With PBEsol, we obtain for InAl3P4 [Cm] a formation energy of -0.48 eV atom⁻¹.
Calculations on tetragonal TiZnIn<sub>2</sub> [P4/mmm] with RPA@r2SCAN yield a formation energy of -0.15 eV atom⁻¹.
Calculations on tetragonal LaPtAu<sub>2</sub> [I4/mmm] with r2SCAN+SOC yield a formation energy of -0.68 eV atom⁻¹.
With PET-OMat-S (machine-learned potential), we obtain for tetragonal Hf<sub>2</sub>PdNi<sub>3</sub>Al<sub>2</sub> [P-4m2] a formation energy of -0.66 eV atom⁻¹.
Calculations on cubic TaNiCo<sub>4</sub> [F-43m] with PBEsol yield a formation energy of -0.11 eV atom⁻¹.
Calculations on tetragonal RuSn<sub>2</sub> [I4/mcm] with r2SCAN yield a formation energy of -0.10 eV atom⁻¹.
With RPA@PBEsol, we obtain for tetragonal FePtP [P4/nmm] (remark: doubtful: it includes the strain energy of another functional's geometry) a formation energy of -0.32 eV atom⁻¹.
Calculations on tetragonal ordered NbSi<sub>0.75</sub>Ge<sub>0.25</sub>S [I-42m] with rev-vdW-DF2 (remark: doubtful: it includes the strain energy of another functional's geometry) yield a formation energy of -0.76 eV atom⁻¹.